Computed values

| formula | functional | remark | adatom hop rate per path along the easy diffusion direction at 25 °C [s⁻¹] | adatom hop rate per path along the easy diffusion direction at 100 °C [s⁻¹] | adatom hop rate per path along the easy diffusion direction at 250 °C [s⁻¹] | adatom hop rate per path along the easy diffusion direction at 400 °C [s⁻¹] |
|---|---|---|---|---|---|---|
| a single Zn adatom on Al(111) | transition-state theory on RPBE with r2SCAN+rVV10's prefactor | the same calculation in r2SCAN+rVV10 missed its lab check on barriers; only a scale, as the barrier is under 3 kT | 2.3e+11 | 3.4e+11 | 5.3e+11 | 6.7e+11 |